Relaxed structures from a DFT study of the etch step SOCl2(g) → Cl (on 1 Ga) + SOCl (on 1 P) (SOCl2 breaking its S-Cl bond) on bare GaP(110)

They can include metastable forms and reference structures, such as a clean host or a free molecule. Learned potentials proposed many of the starting structures, and made any amorphous part.

A slab (Cl2Ga30OP30S), relaxed in r2SCAN+rVV10 with the first 24 atoms held:
64
Lattice="11.5331 0 0 0 10.8735 0 0 0 25" pbc="T T F"
P 1.923 1.507 6
P 5.767 1.509 6
P 9.61 1.507 6
P 1.922 6.945 6.001
P 5.767 6.945 6
P 9.611 6.945 6.001
Ga 0 0.376 6.609
Ga 3.845 0.375 6.609
Ga 7.688 0.375 6.609
Ga 0 5.812 6.609
Ga 3.845 5.813 6.609
Ga 7.689 5.813 6.609
Ga 1.923 2.694 8.055
Ga 5.767 2.695 8.055
Ga 9.611 2.694 8.055
P 0 4.058 8.123
P 3.844 4.06 8.124
P 7.689 4.06 8.124
Ga 1.922 8.131 8.055
Ga 5.767 8.131 8.055
Ga 9.611 8.131 8.055
P 0 9.496 8.125
P 3.844 9.496 8.125
P 7.689 9.496 8.125
Ga 0.002 0.002 10.048
Ga 3.842 0.002 10.047
P 1.922 1.384 10.049
P 5.766 1.377 10.043
P 9.611 1.378 10.045
Ga 0 5.436 10.049
Ga 3.844 5.438 10.05
Ga 7.689 5.444 10.045
P 1.922 6.819 10.05
P 5.763 6.818 10.044
P 9.615 6.817 10.044
Ga 7.689 10.872 10.044
P 7.689 9.463 11.946
Ga 1.922 2.704 12.036
Ga 5.78 2.713 12.013
Ga 9.597 2.712 12.017
P 3.847 4.063 11.98
P 7.689 4.081 11.955
P 11.53 4.063 11.98
Ga 1.922 8.135 12.042
Ga 9.617 8.107 12.05
P 3.849 9.496 11.969
P 11.528 9.497 11.969
Ga 5.761 8.106 12.05
Ga 7.69 0.328 13.449
Ga 0.019 0.368 13.492
Ga 3.824 0.369 13.49
Ga 3.851 5.819 13.504
Ga 11.525 5.82 13.503
Ga 7.688 5.705 13.636
P 1.922 1.523 14.107
P 5.783 1.483 14.055
P 9.595 1.482 14.06
P 1.922 6.948 14.095
P 5.768 6.947 14.101
P 9.608 6.947 14.099
O 7.701 4.345 15.292
S 7.668 3.119 16.09
Cl 6.07 3.401 17.407
Cl 9.221 3.363 17.47

A slab (Cl2Ga30OP30S), relaxed in r2SCAN+rVV10 with the first 24 atoms held:
64
Lattice="11.5331 0 0 0 10.8735 0 0 0 25" pbc="T T F"
P 1.923 1.507 6
P 5.767 1.509 6
P 9.61 1.507 6
P 1.922 6.945 6.001
P 5.767 6.945 6
P 9.611 6.945 6.001
Ga 0 0.376 6.609
Ga 3.845 0.375 6.609
Ga 7.688 0.375 6.609
Ga 0 5.812 6.609
Ga 3.845 5.813 6.609
Ga 7.689 5.813 6.609
Ga 1.923 2.694 8.055
Ga 5.767 2.695 8.055
Ga 9.611 2.694 8.055
P 0 4.058 8.123
P 3.844 4.06 8.124
P 7.689 4.06 8.124
Ga 1.922 8.131 8.055
Ga 5.767 8.131 8.055
Ga 9.611 8.131 8.055
P 0 9.496 8.125
P 3.844 9.496 8.125
P 7.689 9.496 8.125
Ga 0.005 0.003 10.045
P 1.926 1.382 10.048
P 5.766 1.38 10.048
P 9.611 1.373 10.039
Ga 3.845 5.438 10.05
Ga 7.684 5.442 10.046
Ga 11.532 5.441 10.045
P 1.921 6.819 10.047
P 5.764 6.82 10.047
P 9.61 6.818 10.044
Ga 3.847 10.872 10.049
Ga 7.685 10.87 10.049
Ga 1.922 2.703 12.033
Ga 5.774 2.702 12.034
Ga 9.596 2.716 11.997
P 3.846 4.062 11.977
P 7.684 4.076 11.954
P 11.532 4.064 11.974
Ga 1.923 8.134 12.037
Ga 9.612 8.115 12.044
P 3.85 9.488 11.968
P 7.687 9.481 11.968
P 11.528 9.496 11.966
Ga 5.769 8.105 12.059
Ga 0.021 0.371 13.482
Ga 3.835 0.365 13.481
Ga 7.644 0.357 13.478
Ga 0.008 5.826 13.487
Ga 3.86 5.813 13.504
Ga 7.699 5.695 13.637
P 9.592 1.484 14.034
P 1.922 1.516 14.098
P 5.748 1.509 14.096
P 1.931 6.95 14.093
P 5.779 6.932 14.111
P 9.621 6.948 14.092
O 7.765 4.233 15.268
S 8.926 3.795 16.059
Cl 8.207 2.301 17.272
Cl 9.131 5.29 17.538

A slab (Cl2Ga30OP30S), relaxed in r2SCAN+rVV10 with the first 24 atoms held:
64
Lattice="11.5331 0 0 0 10.8735 0 0 0 25" pbc="T T F"
P 1.923 1.507 6
P 5.767 1.509 6
P 9.61 1.507 6
P 1.922 6.945 6.001
P 5.767 6.945 6
P 9.611 6.945 6.001
Ga 0 0.376 6.609
Ga 3.845 0.375 6.609
Ga 7.688 0.375 6.609
Ga 0 5.812 6.609
Ga 3.845 5.813 6.609
Ga 7.689 5.813 6.609
Ga 1.923 2.694 8.055
Ga 5.767 2.695 8.055
Ga 9.611 2.694 8.055
P 0 4.058 8.123
P 3.844 4.06 8.124
P 7.689 4.06 8.124
Ga 1.922 8.131 8.055
Ga 5.767 8.131 8.055
Ga 9.611 8.131 8.055
P 0 9.496 8.125
P 3.844 9.496 8.125
P 7.689 9.496 8.125
Ga 0.001 0.002 10.05
Ga 3.845 0.002 10.047
Ga 7.688 0.001 10.049
P 1.922 1.382 10.048
P 5.767 1.381 10.046
P 9.611 1.381 10.048
Ga 3.845 5.44 10.045
Ga 7.692 5.439 10.046
Ga 11.53 5.439 10.044
P 1.92 6.815 10.044
P 5.769 6.816 10.044
P 9.611 6.821 10.047
P 3.845 9.488 11.95
Ga 1.923 2.701 12.034
Ga 5.768 2.692 12.036
Ga 9.61 2.695 12.037
P 3.847 4.057 11.964
P 7.688 4.06 11.966
P 11.532 4.061 11.965
Ga 1.925 8.129 12.032
Ga 5.765 8.129 12.032
Ga 9.611 8.135 12.038
P 0.002 9.496 11.975
P 7.687 9.498 11.976
Ga 7.687 0.375 13.5
Ga 11.527 0.371 13.501
Ga 3.846 5.805 13.479
Ga 7.693 5.81 13.485
Ga 11.528 5.811 13.484
Ga 3.848 0.269 13.572
P 1.927 1.501 14.066
P 5.76 1.506 14.076
P 9.609 1.513 14.098
P 1.925 6.936 14.088
P 5.765 6.94 14.09
P 9.611 6.948 14.096
Cl 3.782 9.72 15.763
S 3.621 0.751 16.909
O 2.49 0.613 17.779
Cl 5.333 0.482 18.054
